DFT results

a (0001)-oriented Au<sub>2</sub>Co<sub>3</sub>Ta<sub>2</sub> surface in R-3m, No. 166 (19.9 Å thin film) was studied in HISS (remark: doubtful: the cells may be in different spin or electronic states, so their differences needn't come from the stated change), where its electronic DOS in a window of about ±0.2 eV centered on the Fermi energy equals 0.394 states/eV per atom.
Within r²SCAN+SOC, a (11-20)-oriented GeIrTi surface in P-6m2, No. 187 (4.2 Å thin film) is found to have a WF of 4.58 eV.
Hf at the vanadium position (site 2 of 4) in CaO<sub>10</sub>V<sub>4</sub> in Pm, No. 6 (substituted fraction x = 1/8) was studied in HSE, where its electronic DOS in a window of about ±0.4 eV centered on the Fermi energy equals 0.022 states/eV per atom, its near-E<sub>F</sub> spin polarization equals -52.75 %, its total magnetization of the cell equals 1 μ_B and its largest on-site spin moment equals 0.767 μ_B.
Within MS1, Al<sub>2</sub>NbNi in I-4m2, No. 119 is found to have an electronic DOS in a window of about ±0.4 eV centered on the Fermi energy of 0.794 states/eV per atom.